Computed values

gaseous Se(OMe)2, name: dimethoxoselenium
functional: binary-encounter-Bethe (BEB) theory on Hartree-Fock orbitals with an ωB97M-V threshold
remark: not checked against measurements
rate coefficient for ionization by electron impact (Maxwell–Boltzmann distribution, k_BT_e = 2 eV): 3.8e-16 m³/s
rate coefficient for ionization by electron impact (Maxwell–Boltzmann distribution, k_BT_e = 3 eV): 2.6e-15 m³/s
rate coefficient for ionization by electron impact (Maxwell–Boltzmann distribution, k_BT_e = 5 eV): 1.5e-14 m³/s
rate coefficient for ionization by electron impact (Maxwell–Boltzmann distribution, k_BT_e = 10 eV): 7.9e-14 m³/s

tantalum nitride (TaN) (P-6m2, no. 187), Cu solute, chemical-potential range limited by precipitation of the pure elements or by vacancies forming spontaneously, without other compounds as competing phases
functional: DFT-r2SCAN
remark: not checked against measurements; this route is in doubt
equilibrium interstitial diffusion activation energy Q in the Ta-rich limit, measured from its lowest-energy site: 7.70 eV
equilibrium interstitial diffusion activation energy Q in the N-rich limit, measured from its lowest-energy site: 10.35 eV

gas-phase dissociative electron attachment e⁻ + SiCl(NHMe) → SiCl⁻ + NHMe
functional: ωB97M-V//ωB97X-D3(BJ)
remark: not checked against measurements
minimum energy thermochemically required for the reaction at 0 K: 3.23 eV

a-HfO2 slab with 6.7 surface OH per nm², reaction [C5H7O2]* + Ru(tmm)(CO)3 → [C5H7O2]Ru(tmm)(CO)2* + CO (Ru(tmm)(CO)3 = tricarbonyl(trimethylenemethane)ruthenium) at a full inhibitor layer of acetylacetone (enol) (bound by Hacac + OH* → C5H7O2* + H2O; 3.3 per nm²), less one molecule per cell,, cell footprint 1.19 nm², gas pressure set to 10 Pa
functional: transition-state theory on optB88-vdW//r²SCAN+rVV10
remark: not checked against measurements; one patch of a glass that a learned potential made; with estimated vibrations
Arrhenius activation energy for product desorption into the gas phase at 250 °C: 0.17 eV
log10 of the desorption rate constant of the gaseous product in s⁻¹ at 250 °C: 12.3

IGZO (InGaZnO4) (P2/m, no. 10), Si substituting for Ga complexed with the F interstitial, Ga and Zn ordered in rows, charge +1, spin 1/2, about C1 symmetry, nucleus: Si with 4 O at 1.64 to 1.68 Å, part of the defect, 4.23 Å from the atom with the most spin
functional: r²SCAN on HSE06 geometries
remark: a lower, rearranged state exists
spin density integrated over the atom's Voronoi cell: 0.000 electrons

an adlayer of cymene on Ru(0001), 1.59 nm² cell, cymene: p-cymene
functional: rev-vdW-DF2
work function of the adsorbate-covered surface at 0.6 per nm²: 4.25 eV
q_Bader per adsorbate (average, 0.6 nm⁻²): -0.31 e
work function of the adsorbate-covered surface at 1.3 per nm²: 3.63 eV
q_Bader per adsorbate (average, 1.3 nm⁻²): -0.42 e
work function of the adsorbate-covered surface at 1.9 per nm²: 3.29 eV
q_Bader per adsorbate (average, 1.9 nm⁻²): -0.52 e

Ti-alloyed polar Pca2₁ Hf0.5Zr0.5O2 with Ti on 6.25% of cation sites, (111) film, +3% biaxial strain, one Hf15Zr15Ti2O64 SQS
functional: HSE06 on r²SCAN+rVV10 geometries
remark: not checked against measurements
calculated band-gap energy (counting any defect levels): 4.7 eV

HZO (HfZrO4) (Pc, no. 7), N interstitial, polar orthorhombic phase, Hf and Zr in alternate (001) planes, charge -2, spin 1/2, about C1 symmetry, nucleus: O with 1 N at 2.05 Å, 3 Zr at 2.12 to 2.75 Å and 1 Hf at 2.14 Å, part of the defect, 2.05 Å from the atom with the most spin
functional: PBEsol on HSE06 geometries
remark: this charge is never the stable one
isotropic ¹⁷O HFCC: -70.5 MHz
¹⁷O anisotropic hfi parameter (A∥ − a)/2: -35.0 MHz
spin density integrated over the atom's Voronoi cell: 0.222 electrons